DFT results

orthorhombic BaSrZrTiO6 (Pmm2) | GGA-PBEsol (remark: doubtful: it includes the strain energy of another functional's geometry) | formation energy referenced to the P4mm phases of Ba2ZrTiO6 and Sr2ZrTiO6: 3.401 meV/atom